Computed values

With r2SCAN+rVV10, we obtain for tetragonal RbKEu₂Bi₂ (P4mm, #99) a mean atoms-in-molecules (AIM) charge on Rb of 0.72 e, a mean atoms-in-molecules (AIM) charge on K of 0.76 e, a mean atoms-in-molecules (AIM) charge on Eu of 1.17 e and a mean atoms-in-molecules (AIM) charge on Bi of -1.91 e.
With r2SCAN meta-GGA, we obtain for cubic Pd₂₁Sn₂P₆ (Fm3̄m, #225) a mean atoms-in-molecules (AIM) charge on Pd of -0.08 e, a mean atoms-in-molecules (AIM) charge on Sn of 0.76 e and a mean atoms-in-molecules (AIM) charge on P of 0.02 e.
With r2SCAN meta-GGA, we obtain for tetragonal V₂CuGa (P4/mmm, #123) a mean atoms-in-molecules (AIM) charge on V of 0.65 e, a mean atoms-in-molecules (AIM) charge on Cu of -0.76 e and a mean atoms-in-molecules (AIM) charge on Ga of -0.54 e.
With r2SCAN meta-GGA, we obtain for monoclinic PrEr₃S₆ (P2₁/m, #11) a mean atoms-in-molecules (AIM) charge on Pr of 1.97 e, a mean atoms-in-molecules (AIM) charge on Er of 1.98 e and a mean atoms-in-molecules (AIM) charge on S of -1.32 e.
Calculations on rhombohedral CaHgBr₂ (R3̄m, #166) with r2SCAN+rVV10 yield a mean atoms-in-molecules (AIM) charge on Ca of 1.55 e, a mean atoms-in-molecules (AIM) charge on Hg of 0.01 e and a mean atoms-in-molecules (AIM) charge on Br of -0.78 e.
With r2SCAN+rVV10, we obtain for tetragonal CuC₈H₁₆S₄I (I4, #79) a mean atoms-in-molecules (AIM) charge on Cu of 0.49 e, a mean atoms-in-molecules (AIM) charge on C of -0.10 e, a mean atoms-in-molecules (AIM) charge on H of 0.07 e, a mean atoms-in-molecules (AIM) charge on S of -0.04 e and a mean atoms-in-molecules (AIM) charge on I of -0.61 e.
With r2SCAN meta-GGA, we obtain for NaNb3Cl8 (R-3m) a mean atoms-in-molecules (AIM) charge on Na of 0.88 e, a mean atoms-in-molecules (AIM) charge on Nb of 1.48 e and a mean atoms-in-molecules (AIM) charge on Cl of -0.67 e.
With r2SCAN meta-GGA, we obtain for monoclinic Y₂Rh₃Ir₃B₄ (P2/m, #10) a mean atoms-in-molecules (AIM) charge on Y of 1.78 e, a mean atoms-in-molecules (AIM) charge on Rh of -0.44 e, a mean atoms-in-molecules (AIM) charge on Ir of -0.71 e and a mean atoms-in-molecules (AIM) charge on B of -0.03 e.
Calculations on tetragonal GdPoCl (P4/nmm, #129) with r2SCAN+rVV10 yield a mean atoms-in-molecules (AIM) charge on Gd of 1.82 e, a mean atoms-in-molecules (AIM) charge on Po of -1.03 e and a mean atoms-in-molecules (AIM) charge on Cl of -0.79 e.
With r2SCAN+rVV10, we obtain for monoclinic KAgBaCl₄ (P2₁/m, #11) a mean atoms-in-molecules (AIM) charge on K of 0.87 e, a mean atoms-in-molecules (AIM) charge on Ag of 0.49 e, a mean atoms-in-molecules (AIM) charge on Ba of 1.60 e and a mean atoms-in-molecules (AIM) charge on Cl of -0.74 e.
With r2SCAN meta-GGA, we obtain for monoclinic TiPN₃ (C2/c, #15) a mean atoms-in-molecules (AIM) charge on Ti of 2.18 e, a mean atoms-in-molecules (AIM) charge on P of 3.57 e and a mean atoms-in-molecules (AIM) charge on N of -1.92 e.
Calculations on Au4ZnBi (P4/mmm) with r2SCAN meta-GGA yield a mean atoms-in-molecules (AIM) charge on Au of -0.30 e, a mean atoms-in-molecules (AIM) charge on Zn of 0.71 e and a mean atoms-in-molecules (AIM) charge on Bi of 0.48 e.
With r2SCAN meta-GGA, we obtain for tetragonal YIn(AsO₄)₂ (I4̄m2, #119) a mean atoms-in-molecules (AIM) charge on Y of 2.33 e, a mean atoms-in-molecules (AIM) charge on In of 2.13 e, a mean atoms-in-molecules (AIM) charge on As of 2.83 e and a mean atoms-in-molecules (AIM) charge on O of -1.27 e.
With r2SCAN+rVV10, we obtain for RbKNbCl6 (P-31c) a mean atoms-in-molecules (AIM) charge on Rb of 0.88 e, a mean atoms-in-molecules (AIM) charge on K of 0.87 e, a mean atoms-in-molecules (AIM) charge on Nb of 2.22 e and a mean atoms-in-molecules (AIM) charge on Cl of -0.66 e.
Calculations on tetragonal Zr₄IrCu (P4/mmm, #123) with r2SCAN meta-GGA yield a mean atoms-in-molecules (AIM) charge on Zr of 0.85 e, a mean atoms-in-molecules (AIM) charge on Ir of -1.93 e and a mean atoms-in-molecules (AIM) charge on Cu of -1.21 e.
Calculations on Zr4C2PS (P-6m2) with r2SCAN meta-GGA yield a mean atoms-in-molecules (AIM) charge on Zr of 1.84 e, a mean atoms-in-molecules (AIM) charge on C of -2.17 e, a mean atoms-in-molecules (AIM) charge on P of -1.58 e and a mean atoms-in-molecules (AIM) charge on S of -1.41 e.
Calculations on SrYAuSe3 (C2/m) with r2SCAN+rVV10 yield a mean atoms-in-molecules (AIM) charge on Sr of 1.52 e, a mean atoms-in-molecules (AIM) charge on Y of 1.96 e, a mean atoms-in-molecules (AIM) charge on Au of -0.14 e and a mean atoms-in-molecules (AIM) charge on Se of -1.11 e.
Calculations on rhombohedral PdCrF₆ (R3̄, #148) with r2SCAN+U yield a mean atoms-in-molecules (AIM) charge on Pd of 1.66 e, a mean atoms-in-molecules (AIM) charge on Cr of 2.11 e and a mean atoms-in-molecules (AIM) charge on F of -0.63 e.
Calculations on trigonal Ba₃MnTi₂O₉ (P3̄m1, #164) with r2SCAN+U yield a mean atoms-in-molecules (AIM) charge on Ba of 1.57 e, a mean atoms-in-molecules (AIM) charge on Mn of 2.00 e, a mean atoms-in-molecules (AIM) charge on Ti of 2.35 e and a mean atoms-in-molecules (AIM) charge on O of -1.27 e.
With r2SCAN meta-GGA, we obtain for rhombohedral Pd₂Sn₄Sb (R3̄m, #166) a mean atoms-in-molecules (AIM) charge on Pd of -0.76 e, a mean atoms-in-molecules (AIM) charge on Sn of 0.42 e and a mean atoms-in-molecules (AIM) charge on Sb of -0.16 e.
With r2SCAN meta-GGA, we obtain for tetragonal MnCo₂NiN (P4/mmm, #123) a mean atoms-in-molecules (AIM) charge on Mn of 0.91 e, a mean atoms-in-molecules (AIM) charge on Co of 0.43 e, a mean atoms-in-molecules (AIM) charge on Ni of -0.30 e and a mean atoms-in-molecules (AIM) charge on N of -1.47 e.
With r2SCAN+rVV10, we obtain for triclinic C₅H₇N₁₁O₆ (P1̄, #2) a mean atoms-in-molecules (AIM) charge on C of 0.86 e, a mean atoms-in-molecules (AIM) charge on H of 0.46 e, a mean atoms-in-molecules (AIM) charge on O of -0.50 e and a mean atoms-in-molecules (AIM) charge on N of -0.41 e.
With r2SCAN meta-GGA, we obtain for tetragonal ScZr₂Cu₃ (P4/mmm, #123) a mean atoms-in-molecules (AIM) charge on Sc of 1.49 e, a mean atoms-in-molecules (AIM) charge on Zr of 1.25 e and a mean atoms-in-molecules (AIM) charge on Cu of -1.33 e.
With r2SCAN+rVV10, we obtain for triclinic C₁₀H₁₂AgN₃O₆ (P1̄, #2) a mean atoms-in-molecules (AIM) charge on Ag of 0.61 e, a mean atoms-in-molecules (AIM) charge on C of 0.33 e, a mean atoms-in-molecules (AIM) charge on O of -0.91 e, a mean atoms-in-molecules (AIM) charge on N of -0.58 e and a mean atoms-in-molecules (AIM) charge on H of 0.28 e.
With r2SCAN+rVV10, we obtain for monoclinic C₁₅H₂₀N₄ (C2/m, #12) a mean atoms-in-molecules (AIM) charge on C of 0.07 e, a mean atoms-in-molecules (AIM) charge on H of 0.03 e and a mean atoms-in-molecules (AIM) charge on N of -0.40 e.
Calculations on cubic Ti₃SnH (Pm3̄m, #221) with r2SCAN meta-GGA yield a mean atoms-in-molecules (AIM) charge on Ti of 0.87 e, a mean atoms-in-molecules (AIM) charge on Sn of -1.74 e and a mean atoms-in-molecules (AIM) charge on H of -0.86 e.
Calculations on tetragonal La₅IrS₄ (I4/mmm, #139) with r2SCAN+rVV10 yield a mean atoms-in-molecules (AIM) charge on La of 1.58 e, a mean atoms-in-molecules (AIM) charge on Ir of -1.78 e and a mean atoms-in-molecules (AIM) charge on S of -1.53 e.
With r2SCAN+rVV10, we obtain for orthorhombic Cs₂AuF (Pnma, #62) a mean atoms-in-molecules (AIM) charge on Cs of 0.83 e, a mean atoms-in-molecules (AIM) charge on Au of -0.77 e and a mean atoms-in-molecules (AIM) charge on F of -0.88 e.
Calculations on cubic La₂AgGa (Fm3̄m, #225) with r2SCAN meta-GGA yield a mean atoms-in-molecules (AIM) charge on La of 1.29 e, a mean atoms-in-molecules (AIM) charge on Ag of -1.10 e and a mean atoms-in-molecules (AIM) charge on Ga of -1.47 e.
With r2SCAN meta-GGA, we obtain for cubic Sc₃AuN (Pm3̄m, #221) a mean atoms-in-molecules (AIM) charge on Sc of 1.61 e, a mean atoms-in-molecules (AIM) charge on Au of -2.81 e and a mean atoms-in-molecules (AIM) charge on N of -2.01 e.
Calculations on orthorhombic NiIrGe (Pnma, #62) with r2SCAN meta-GGA yield a mean atoms-in-molecules (AIM) charge on Ni of 0.17 e, a mean atoms-in-molecules (AIM) charge on Ir of -0.75 e and a mean atoms-in-molecules (AIM) charge on Ge of 0.57 e.
Calculations on monoclinic Na₃Li₂RuO₆ (C2/m, #12) with r2SCAN meta-GGA yield a mean atoms-in-molecules (AIM) charge on Na of 0.86 e, a mean atoms-in-molecules (AIM) charge on Li of 0.90 e, a mean atoms-in-molecules (AIM) charge on Ru of 2.36 e and a mean atoms-in-molecules (AIM) charge on O of -1.13 e.